Simulation summary

r²SCAN+rVV10 run on a free-standing (110) film of 12 cation layers cut from cubic (Fm-3m) HfO2, bare, held to its symmetry (remark: not checked against measurements; keeps its phase only while its symmetry is held) finished: mean bond length of O bound to 3 cations (at the surface) = 2.14 Å, mean Bader charge of O bound to 3 cations (at the surface) = -1.32 e
r²SCAN+rVV10 run on a free-standing (112) film of 8 cation layers cut from tetragonal (P42/nmc) ZrO2, indexed on a 3.6 × 3.6 × 5.2 Å cell, with 3 × (O added as a peroxide) on each face per 37 Å² cell (remark: not checked against measurements) finished: mean bond length of O bound to 3 cations (at the surface) = 2.07 Å, mean Bader charge of O bound to 3 cations (at the surface) = -1.29 e, mean bond length of peroxide O bound to 1 cation (at the surface) = 2.04 Å, mean Bader charge of peroxide O bound to 1 cation (at the surface) = -0.56 e, mean bond length of peroxide O bound to 2 cations (at the surface) = 2.21 Å, mean Bader charge of peroxide O bound to 2 cations (at the surface) = -0.66 e